Simulation summary

RbAu<sub>3</sub>Cd<sub>5</sub> in Cmcm / Meep, on r²SCAN / wire-grid polarizer extinction ratio at 193 nm 0.4 dB / wire-grid transmittance T at λ = 193 nm 13 %
BaMnTeO<sub>6</sub> in P312 / Meep, on r²SCAN+U with the gap of HSE06 / wire-grid polarizer extinction ratio at 193 nm 28.7 dB / wire-grid transmittance T at λ = 193 nm 31 %
Ta2Co6B in Fm-3m / Meep, on r²SCAN / wire-grid polarizer extinction ratio at 193 nm 19.0 dB / wire-grid transmittance T at λ = 193 nm 32 %
La<sub>2</sub>CuAu<sub>2</sub> in Immm / Meep, on r²SCAN / wire-grid polarizer extinction ratio at 193 nm 18.2 dB / wire-grid transmittance T at λ = 193 nm 28 %
Li<sub>2</sub>Er<sub>2</sub>B<sub>2</sub>SeO<sub>10</sub> in P2<sub>1</sub>/c / Meep, on r²SCAN with the gap of HSE06 / wire-grid polarizer extinction ratio at 193 nm 4.7 dB / wire-grid transmittance T at λ = 193 nm 72 %
MnSn<sub>2</sub>O<sub>6</sub> in P4<sub>2</sub>/mnm / Meep, on r²SCAN+U with the gap of HSE06 / wire-grid polarizer extinction ratio at 193 nm 25.3 dB / wire-grid transmittance T at λ = 193 nm 30 %
Ni<sub>5</sub>SnSe<sub>2</sub> in I4/mmm, gap: HSE06, wavelength: 193, period: 100, width: 30, height: 150 / Meep, on PBEsol / wire-grid polarizer extinction ratio at 193 nm 24.3 dB / wire-grid transmittance T at λ = 193 nm 28 %
Sr<sub>3</sub>Cr<sub>2</sub>O<sub>8</sub> in R-3m / Meep, on r²SCAN / wire-grid polarizer extinction ratio at 193 nm 28.9 dB / wire-grid transmittance T at λ = 193 nm 32 %